crystal	system	theory	effective coordination number of Zr	mean bond distance of Zr to its bonded neighbours [Å]	effective coordination number of O	mean bond distance of O to its bonded neighbours [Å]
ZrO2 in space group Pca2₁ (No. 29)	clamped to the polar phase's (111) plane at +1% biaxial strain, in its own lowest orientation	r2SCAN+rVV10	6.7	2.152	3.4	2.151